When PdTaNbS₄Se₂ (#8) is calculated with HISS (remark: doubtful: it includes the strain energy of another functional's geometry), the energy of mixing from PdTa2S4Se2 and PdNb2S4Se2 in the C2/m structure is 0.253 meV/atom.